{"compound": "low-density a-InGaZnO₄ model with ρ = 5.53 g·cm⁻³", "system": "In atom (bonded to 5 O; 3.86 Å from the defect) at interstitial H (charge -1; as a hydroxyl; nearest metals Ga at 2.4 Å, Zn at 2.5 Å, In at 3.1 Å, Ga at 3.4 Å and Zn at 3.6 Å)", "method": "r2SCAN", "remark": "not checked against measurements; a learned potential made the glass; metals trap two of the electrons, and in HSE06 such forms are almost never as stable as charge +1; includes a lasting rearrangement of the glass; without the cell's charged background, about 0.2 eV higher per unit of positive charge; with the core hole its sign may differ", "In 1s BE shift (initial state only) vs. mean In BE of the defect-free film [eV]": -0.45, "initial-state contribution to the In 1s binding energy shift, referenced to the same atom with no defect present [eV]": -0.24}